Calculated properties

With r2SCAN meta-GGA, we obtain for Ca2Fe3CoSi4 (#21) (remark: doubtful) a mean distance from Co to its 4 nearest neighbours of 2.296 Å.